SCAN gives SnSi2O6 (C2) a theoretical band gap of 3.98 eV.